DFT results

At the r2SCAN+rVV10//rev-vdW-DF2 level, the surface reaction H2O* + I* → HI* + OH* on the Si-terminated (112) surface of tetragonal WSi2 (remark: the same calculation in rev-vdW-DF2 missed its lab check; a lower minimum lies just before the saddle; the top lies below the separated reactants or products) shows an activation barrier from the separately adsorbed reactants of 0.38 eV.

At the r2SCAN+rVV10//rev-vdW-DF2 level, the reaction CHCHCHCH(C)O* + O* → CHCCHCH(C)O* + OH* on the Mo(111) surface (remark: the same calculation in rev-vdW-DF2 missed its lab check) shows an activation barrier from the separately adsorbed reactants of 1.66 eV.

According to optB88-vdW//rev-vdW-DF2, the step from cyclo[C(CHC)CCHCHCH]* and O* (initial state) to cyclo[C(CHC)CCCHCH]* and OH* (final state) on the Ir(111) facet (remark: the same calculation in rev-vdW-DF2 missed its lab check) has an activation barrier from the separately adsorbed reactants of 1.49 eV.

According to rev-vdW-DF2, the surface reaction between Al(CH3)3* and RhF6* giving Al(CH3)3F* and RhF5* on rhodium (111) (remark: this method missed its lab check; a lower minimum lies just before the saddle; only an estimate, as no saddle converged; further bonds break past the saddle; the top lies below the separated reactants or products) has an activation barrier from the separately adsorbed reactants of -0.26 eV.

At the r2SCAN+rVV10//rev-vdW-DF2 level, the reaction Ru(cymene)* + O* → Ru(cyclo[C(CH(CH2)(CH3))CHCHC(CH3)CHCH])* + OH* on Ru(10-15) (cymene: p-cymene) (remark: the same calculation in rev-vdW-DF2 missed its lab check) shows an activation barrier from the separately adsorbed reactants of 1.62 eV.

According to RPBE//rev-vdW-DF2, *AlH(CH3)2 + *IrCl(CO)3 → *AlH(CH3)2Cl + *Ir(CO)3 on the mixed Al/Ir-terminated IrAl(110) surface (remark: a bond is so stretched that an adsorbate may be little more than its pieces; the barrier may be far too high, as the path may not begin at the reactant's lowest pose; only an estimate, as no saddle converged) has an activation barrier from the separately adsorbed reactants of 0.72 eV.

According to RPBE//rev-vdW-DF2, the TaCl5* + AlI3* → AlClI3* + TaCl4* step on the (110) surface of Al3Ta with Al termination (remark: the path may rise further; a much lower path may exist; only an estimate, as no saddle converged; further bonds break past the saddle) has an activation barrier from the separately adsorbed reactants of 1.47 eV.

At the r2SCAN+rVV10//rev-vdW-DF2 level, N2H4(a) + Br(a) → NH2NH(a) + HBr(a) on an ε-TaN(10-11) slab terminated by N atoms (remark: the same calculation in rev-vdW-DF2 missed its lab check) shows an activation barrier from the separately adsorbed reactants of 2.03 eV.

According to RPBE//rev-vdW-DF2, the conversion of Al(N(CH3)2)3* and TiBr4* to Al(N(CH3)2)3Br* and TiBr3* on aluminum-terminated γ-TiAl(110) (remark: may include the slab's own magnetism; the program warned about an electronic state) has an activation barrier from the separately adsorbed reactants of 0.97 eV.

At the r2SCAN+rVV10//rev-vdW-DF2 level, the reaction Ti(N(CH3)2)CpN* + H* → TiCpN* + HN(CH3)2* on N/Ti-terminated TiN(100) (remark: the same calculation in rev-vdW-DF2 missed its lab check; the saddle is only one stage's, and another may be higher; DFT didn't follow the whole path) shows an activation barrier from the separately adsorbed reactants of 1.57 eV.

At the optB88-vdW//rev-vdW-DF2 level, ZnCl* + H* → Zn* + HCl* on the Cu(111) surface (remark: the same calculation in rev-vdW-DF2 missed its lab check) shows an activation barrier from the separately adsorbed reactants of 1.46 eV.

According to r2SCAN+rVV10//rev-vdW-DF2, the reaction tmeda* + O* → CH3N(CH3)CH2CHN(CH3)CH3* + OH* on Co(0001) (tmeda: tetramethylethylenediamine) (remark: the same calculation in rev-vdW-DF2 missed its lab check; a lower path, on which other bonds change too, may exist) has an activation barrier from the separately adsorbed reactants of 1.32 eV.